Simulation summary

| Compound | Symmetry | System | Theory | Remark | Result |
|---|---|---|---|---|---|
| OH-terminated amorphous Ta2O5 (4.7 OH nm⁻²) | - | H2O adsorbed on a full inhibitor layer of aniline (bound by aniline + OH* → C6H6N* + H2O; 3.9 per nm²), 1.27 nm² cell, gas at 10 Pa | transition-state theory on optB88-vdW//r2SCAN+rVV10 | r2SCAN+rVV10 missed its lab check on layers' densities and losses; one patch of a glass that a learned potential made; the slab has a lower form | log10 of the equilibrium fractional coverage of the molecular (non-dissociated) precursor state at 250 °C, ignoring its reactions -4.3 |
| gas-phase dissociative ionization e⁻ + MoMe(CO)3 → Mo(CO)3 + CH3⁺ + 2 e⁻ | - | - | CCSD(T)//ωB97X-D3(BJ) | not checked against measurements | thermochemical threshold at 0 K 11.40 eV |
| aluminum | - | interstitial F diffusion, path: the lowest for long-range travel | DFT (r2SCAN) | - | diffusion barrier 0.56 eV |
| gas-phase ligand-exchange reaction NbCl5 + AlI3 → NbCl4I + AlClI2 | - | - | r2SCAN-D4//ωB97X-D3(BJ) | not checked against measurements | heat of reaction ΔH at 298 K -2.1 kJ mol⁻¹ |
| the Σ21 (111) twist grain boundary in fluorite CoSi2 | - | - | r2SCAN + Landauer transport | this method missed its lab check on pure metals' clean boundaries | resistance-area product 1.87 fΩ m²; mean electron reflectivity 60.6 %; conductance per area from the Landauer formula 0.3250 ×10¹⁵ S/m² |
| solid-phase Ho(C5H5)3 | - | molecules joined by long bonds, space group P21/c, 8 formula units per primitive cell | r2SCAN+rVV10//rev-vdW-DF2 | the same calculation in rev-vdW-DF2 missed its lab check on differences between like compounds | electronic energy change on sublimation (no vibrational terms) 137.5 kJ mol⁻¹; enthalpy of sublimation at 298 K, estimated as the static sublimation energy minus 2RT 132.6 kJ mol⁻¹ |
| H-terminated Ge(100)-(2×1), one H per surface dimer atom | - | reaction Ge-H* + BuSH → Ge-SBu* + H2 (BuSH = butanethiol), 1.28 nm² cell, gas at 10 Pa | transition-state theory on rev-vdW-DF2//r2SCAN+rVV10 | this method missed its lab check on sticking probabilities | activation energy for reaction out of the adsorbed state from the Arrhenius equation at 250 °C 1.40 eV; log10 of the surface reaction rate constant relative to the adsorbed state, k in s⁻¹, T = 250 °C -1.3; log10(k_−1/s⁻¹) for the reverse step at 250 °C -7.1; log10 of the reactive uptake coefficient at 250 °C -15.4 |
| gas-phase reaction HfCp2Cl2 + cyclo[NHSiH2NHSiH2] → Hf(cyclo[NSiH2NHSiH2])CpCl2 + CpH | - | second reactant: a molecular model of a silazane ring of two Si; surface modeled: silicon nitride | r2SCAN-D4//ωB97X-D3(BJ) | not checked against measurements; a structure keeps a stray imaginary mode | ΔH‡ (298 K, singlet path, vs. separated reactants) 100.4 kJ mol⁻¹ |
| isolated neutral Ni–Ga diatomic system | - | lowest electronic state found, positive if the Ga end is positive | scalar-relativistic r2SCAN | - | dipole moment at a separation of 2 Å 0.01 D |
| isolated neutral Cl–Cs diatomic system | - | lowest electronic state found, classical scattering by the repulsive part of the potential, by centre-of-mass energy | scalar-relativistic r2SCAN | not checked against measurements | cross section for momentum transfer at an energy of 100 eV 4.97 Å²; cross section for momentum transfer at an energy of 300 eV 2.91 Å²; cross section for momentum transfer at an energy of 1000 eV 1.41 Å²; cross section for momentum transfer at an energy of 3000 eV 0.679 Å² |
| gaseous InMe2(OiPr) | - | name: isopropoxodimethylindium | ωB97X-D3(BJ) | - | distance between the central In atom and a coordinating C atom 2.135 angstrom; r(In-O) 2.003 angstrom; ∠C–In–C 137 degrees; θ_min(C–In–O) 110 degrees; widest C–In–O angle 114 degrees |
| reaction of adsorbed Cp with adsorbed atomic O to form adsorbed cyclo[CCHCHCHCH] and adsorbed OH on Mo(321) | - | - | harmonic transition-state theory on optB88-vdW//rev-vdW-DF2 | the same calculation in rev-vdW-DF2 missed its lab check on barriers | log₁₀(k_1/s⁻¹), forward step, per site with θ = 1 for each adsorbed reactant, T = 200 °C 0.9; log₁₀(k_1/s⁻¹), forward step, per site with θ = 1 for each adsorbed reactant, T = 300 °C 3.0; log₁₀(k_1/s⁻¹), forward step, per site with θ = 1 for each adsorbed reactant, T = 400 °C 4.5; log10 of the reverse rate coefficient in s⁻¹ per surface site at 300 °C, for unit coverages of the reacting species 7.3 |
| IGZO | P2/m, No. 10 | complex of Hf substituting for In and an O self-interstitial, Ga and Zn ordered in rows, charge +1, on the In site with 6 O at 2.17 to 2.23 Å and the O site with 1 Ga at 1.94 Å and 3 In at 2.21 to 2.23 Å, atom: Hf with 7 O at 2.07 to 2.35 Å, part of the defect | PBEsol ΔSCF on r2SCAN geometries | such values missed their lab check, which had only other elements; the frozen core may make Hf's shifts 10 to 20% too large | Hf 4f core-level binding energy shift relative to substitutional Hf on the Ga site in charge state +1 0.18 eV |
| cyclo[C(CH2CH3)CH2CH2CH2CH]* -> cyclo[C(CH2CH3)CH2CH2CHCH]* + H* on Si-terminated NiSi2(111) | - | - | optB88-vdW//rev-vdW-DF2 | the same calculation in rev-vdW-DF2 missed its lab check | transition-state energy relative to the adsorbed reactant 1.01 eV; saddle-point energy with respect to the gaseous reactant -0.19 eV |
| amorphous GaZnO_x (Ga/Zn = 5/1) | - | O atom (bonded to 2 Ga and 1 Zn; to 1 Ga and 2 Zn without the defect; 2.45 Å from the defect) at interstitial H (charge -1; as H on metal; nearest metals Zn at 1.7 Å, Ga at 1.7 Å, Zn at 3.1 Å, Ga at 3.2 Å and Zn at 3.2 Å) | HSE06 on r2SCAN geometries | such values missed their lab check; a learned potential made the glass; usually not the lowest form at this charge; includes a lasting rearrangement of the glass | ¹⁷O quadrupole coupling constant (C_Q) 4.93 MHz |
| gas-phase dissociative electron attachment e⁻ + Ga(EtCp)Me → Ga(EtCp) + CH3⁻ | - | - | B2GP-PLYP-D3(BJ)//ωB97X-D3(BJ) | not checked against measurements | thermochemical threshold at 0 K 0.32 eV |